We ran TASK on r2SCAN+rVV10 geometries on a wurtzite AlN(0001) film sandwiched between O-terminated IrO2(101) electrodes under short-circuit conditions (tFE = 8 cation layers, rutile IrO2 strained to the FE lattice, monodomain) (remark: not checked against measurements; an electrode reconstructed; an interface reacted) and found that its Ez in the film (+z along the out-of-plane polarization) is -2.4 MV/cm.
We ran TASK on r2SCAN+rVV10 geometries on a short-circuited RuAl(110)/HfO2(001)/RuAl(110) capacitor with a ferroelectric Pca2_1 film (8 cation layers thick, CsCl-type RuAl strained to match the film, abrupt interfaces, single domain, polarization referenced to cubic fluorite) (remark: not checked against measurements) and found that its Ez in the film (+z along the out-of-plane polarization) is 2.8 MV/cm.
We ran r2SCAN+rVV10 on a ferroelectric Pca2_1 Hf0.5Zr0.5O2(111) film sandwiched between Ru(0001) electrodes under short-circuit conditions (6 cation planes thick, ordered alloy, hcp Ru strained to fit the film, abrupt single-domain model, polarization counted from cubic fluorite, with Al in place of all the outermost cations and 1/2 O removed for each outermost cation at its top interface, polarized toward the top interface) (remark: not checked against measurements) and found that its Ez in the film (+z along the out-of-plane polarization) is 0.1 MV/cm.
When a shorted SrRuO3(001)/BaTiO3(001)/SrRuO3(001) MFM stack (tetragonal P4mm ferroelectric, SrO electrode termination) (17 cation planes thick, ending in TiO2, cubic perovskite SrRuO3 strained to fit the film, abrupt single-domain model, with Hf in place of all the outermost cations at its top interface, polarized toward the top interface) is calculated with PBEsol on r2SCAN+rVV10 geometries (remark: not checked against measurements; a band edge may be pinned at the Fermi level), the Ez in the film (+z along the out-of-plane polarization) is -2.2 MV/cm.
When a shorted capacitor of polar (Pca21) Hf0.5Zr0.5O2 (001) between N-ended NbN(111) electrodes (8 cation planes thick, ordered alloy, rock-salt NbN strained to fit the film, abrupt single-domain model, polarization counted from cubic fluorite) is calculated with TASK on r2SCAN+rVV10 geometries (remark: not checked against measurements; an electrode reconstructed), the Ez in the film (+z along the out-of-plane polarization) is 8.9 MV/cm.
When a shorted capacitor of polar (Pca21) Hf0.5Zr0.5O2 (001) between Ti-ended TiN(111) electrodes (8 cation planes thick, ordered alloy, rock-salt TiN strained to fit the film, abrupt single-domain model, polarization counted from cubic fluorite, with 1/2 O added for each outermost cation at its top interface, polarized away from the top interface) is calculated with TASK on r2SCAN+rVV10 geometries (remark: not checked against measurements; the film became distorted at an interface), the Ez in the film (+z along the out-of-plane polarization) is -1.0 MV/cm.
When a short-circuited RhAl(110)/Hf0.5Zr0.5O2(001)/RhAl(110) capacitor with a ferroelectric Pca2_1 film (8 cation layers thick, ordered alloy, CsCl-type RhAl strained to match the film, abrupt interfaces, single domain, polarization relative to cubic fluorite) is calculated with RPBE on r2SCAN+rVV10 geometries (remark: not checked against measurements), the Ez in the film (+z along the out-of-plane polarization) is 2.2 MV/cm.
When a shorted AlN thin-film capacitor (wurtzite structure, (0001) orientation) with TiB2(0001) electrodes terminated by titanium (8 cation planes in the film, lattice mismatch taken up by straining the AlB2-type TiB2, sharp-interface monodomain model) is calculated with LDA on r2SCAN+rVV10 geometries (remark: not checked against measurements), the Ez in the film (+z along the out-of-plane polarization) is 10.6 MV/cm.
We ran r2SCAN+rVV10 on a wurtzite Al0.75Sc0.25N(0001) film sandwiched between Si-terminated NiSi2(111) electrodes under short-circuit conditions (8 cation planes thick, ordered alloy with zigzag chains of the rarer cation, fluorite-type NiSi2 strained to fit the film, abrupt single-domain model) (remark: not checked against measurements) and found that its Ez in the film (+z along the out-of-plane polarization) is -0.4 MV/cm.
When a wurtzite AlN(0001) film sandwiched between N-terminated VN(111) electrodes under short-circuit conditions (8 cation layers, mismatch taken up by straining the rock-salt VN, abrupt interfaces, no domain walls) is calculated with LDA on r2SCAN+rVV10 geometries (remark: not checked against measurements; the electrode is strained by up to 5.6%; an electrode reconstructed), the Ez in the film (+z along the out-of-plane polarization) is 2.7 MV/cm.
When a shorted capacitor of tetragonal (P4mm) KNbO3 (001) between TiC(001) electrodes (16 cation planes thick, ending in NbO2 below and KO above, rock-salt TiC strained to fit the film, abrupt single-domain model, polarized toward the top interface) is calculated with TASK on r2SCAN+rVV10 geometries (remark: not checked against measurements; the electrode is strained by up to 8.1%; sensitive to the k-mesh; carriers spilled into the film in r2SCAN+rVV10, so barriers and fields reflect a pinned band edge, not the interface), the Ez in the film (+z along the out-of-plane polarization) is -2.5 MV/cm.
When a short-circuited NiSi2(111)/ZrO2(111)/NiSi2(111) capacitor with a ferroelectric Pca2_1 film and Si-terminated electrodes (single-domain film of 6 cation layers, abrupt interfaces, fluorite NiSi2 coherently strained to the film, cubic fluorite as the polarization reference) is calculated with r2SCAN+rVV10 (remark: not checked against measurements; the electrode is strained by up to 5.6%), the Ez in the film (+z along the out-of-plane polarization) is 2.7 MV/cm.
We ran r2SCAN+rVV10 on FE BaTiO3 (tetragonal, P4mm, (001) orientation) between the Ru-terminated faces of two RuAl(001) electrodes shorted together (16 cation planes thick, ending in TiO2 below and BaO above, CsCl-type RuAl strained to fit the film, abrupt single-domain model, polarized away from the top interface) (remark: not checked against measurements; the electrode is strained by up to 5.9%; carriers spilled into the film in r2SCAN+rVV10, so barriers and fields reflect a pinned band edge, not the interface) and found that its Ez in the film (+z along the out-of-plane polarization) is 0.2 MV/cm.
When a shorted capacitor of tetragonal (P4mm) BaTiO3 (001) between Pt(001) electrodes (25 cation planes thick, ending in TiO2, fcc Pt strained to fit the film, abrupt single-domain model) is calculated with TASK on r2SCAN+rVV10 geometries (remark: not checked against measurements; carriers spilled into the film in r2SCAN+rVV10, so barriers and fields reflect a pinned band edge, not the interface), the Ez in the film (+z along the out-of-plane polarization) is -1.5 MV/cm.
We ran r2SCAN+rVV10 on a short-circuited Mo(110)/wurtzite Al0.67Sc0.33N(0001)/Mo(110) capacitor (8 cation planes thick, ordered alloy with zigzag chains of the rarer cation, bcc Mo strained to fit the film, abrupt single-domain model, with 2/3 N added for each outermost cation at its top interface, polarized toward the top interface) (remark: not checked against measurements) and found that its Ez in the film (+z along the out-of-plane polarization) is 3.3 MV/cm.
We ran LDA on r2SCAN+rVV10 geometries on a shorted capacitor of polar (Pca21) Hf0.5Zr0.5O2 (001) between Mo(110) electrodes (8 cation planes thick, ordered alloy, bcc Mo strained to fit the film, abrupt single-domain model, polarization counted from cubic fluorite, with Al in place of all the outermost cations and 1/2 O removed for each outermost cation at its top interface, polarized away from the top interface) (remark: not checked against measurements) and found that its Ez in the film (+z along the out-of-plane polarization) is -6.7 MV/cm.